Computed values

Q: What does DFT-r2SCAN give for interstitial H near the interface of amorphous SiO2 on β-Ga2O3(-201) (1.6 Å into the amorphous SiO2 from interface 2, bonded to 1 O at charge +1, bonded to 1 Ga at charge -1) (remark: one site in one model; shallow levels aren't counted; its depth differs with its charge)?
A: The stable charge state q for EF at valence-band maximum of β-Ga2O3 is 1 e and the preferred charge state for Fermi level at CBM (β-Ga2O3) is -1 e.

Task: estimate the DFT-HSE06 result for a vacant oxygen site near the boundary between amorphous Al2O3 and the (-201) face of β-phase Ga2O3 (site with 3 Ga nearest neighbours, 1.1 Å into β-Ga2O3 from interface 1) (remark: one site in one model; shallow levels aren't counted).
Answer: stable charge state q for EF at valence-band maximum of β-Ga2O3 2 e and preferred charge state for Fermi level at CBM (β-Ga2O3) 0.00 e